Computed values

According to HSE06, Ca4O5S3Sn2 (Pm) (remark: doubtful: the cell and its end members may not have kept one structure) has an energy of mixing from Ca2SnO4 and Ca2SnS4 in the Pbam structure of 118.5 meV/atom.